Simulation summary

According to LDA, bcc indium has a DOS within ~0.2 eV of EF of 0.457 states/eV per atom, a mean Fermi velocity ⟨vF⟩ of 15.18 10⁵ m/s, an elastic constant C11 of 46.58 GPa, an elastic constant C12 of 50.59 GPa and an elastic constant C44 of 10.35 GPa. At the PBEsol level, Ag2Cu3Al3 (C2/m, no. 12) (6 GPa) shows a DOS within ~0.2 eV of EF of 0.219 states/eV per atom. According to PBEsol, HfTiW2Mo2 (Imm2, no. 44) ((001) in-plane biaxial strain of +1%) has a DOS within ~0.2 eV of EF of 0.493 states/eV per atom, a strain energy per atom of 2.847 meV/atom and a mean in-plane normal stress in the tension-positive convention of 2.881 GPa. At the PBE level, TiN (Fm-3m) (on the lattice of ZrN) shows a DOS within ~0.2 eV of EF of 0.609 states/eV per atom and a mean Fermi velocity ⟨vF⟩ of 5.298 10⁵ m/s. According to r2SCAN, MnCoPd3Ni3 (P-4m2, no. 115) ((001) biaxial strain, ε∥ = -3%, ε⊥ = 0) has a DOS within ~0.2 eV of EF of 0.657 states/eV per atom, a degree of spin polarisation around EF of -59.05 %, a largest atomic spin magnetic moment of 3.939 μ_B, a strain energy per atom of 33.63 meV/atom and a mean in-plane normal stress in the tension-positive convention of -15.02 GPa. According to PBE, half-Heusler MgPtSb (F-43m, no. 216) has a DOS within ~0.2 eV of EF of 0.430 states/eV per atom, a mean Fermi velocity ⟨vF⟩ of 7.688 10⁵ m/s, a shear modulus (VRH average) of 34.54 GPa, an isotropic Young's modulus in the Voigt–Reuss–Hill (VRH) scheme of 91.72 GPa, an elastic constant C11 of 128.7 GPa and an elastic constant C12 of 68.81 GPa. According to PBE, RuB4 (Pnnm) (at 8 GPa) has a DOS within ~0.2 eV of EF of 0.247 states/eV per atom. At the PW91+SOC level, C15 SrPd2 (using the SrRh2 cell parameters) shows a DOS within ~0.2 eV of EF of 0.445 states/eV per atom. At the r2SCAN+rVV10 level, NbSSe (P-3m1) shows a DOS within ~0.2 eV of EF of 0.850 states/eV per atom. At the r2SCAN level, Ti3Al5 (Pmmm, no. 47) shows a DOS within ~0.2 eV of EF of 0.523 states/eV per atom. At the WC level, SnGe (P63mc, no. 186) (remark: doubtful) shows a DOS within ~0.2 eV of EF of 0.032 states/eV per atom. At the revTPSS level, Ta2Be (I4/mcm, no. 140) shows a DOS within ~0.2 eV of EF of 0.688 states/eV per atom. At the LDA level, NiFe (R-3m, no. 166) shows a DOS within ~0.2 eV of EF of 1.036 states/eV per atom, a mean Fermi velocity ⟨vF⟩ of 3.171 10⁵ m/s, a degree of spin polarisation around EF of -40.52 % and a largest atomic spin magnetic moment of 2.363 μ_B. As measured, Fe0.5Ni0.5 (alloy, Fm-3m) has an ordered moment of 2.54 μB (single crystal, for Fe, 300 K, disordered, neutron scattering). At the rev-vdW-DF2 level, monoclinic tungsten diphosphide shows a DOS within ~0.2 eV of EF of 0.303 states/eV per atom. According to MS2, titanium monosilicide (Cmmm, no. 65) has a DOS within ~0.2 eV of EF of 0.539 states/eV per atom and a mean Fermi velocity ⟨vF⟩ of 4.764 10⁵ m/s. At the PBEsol level, Cu3Mg2CdSb4 (P-42m, no. 111) (4 GPa) shows a DOS within ~0.2 eV of EF of 0.357 states/eV per atom.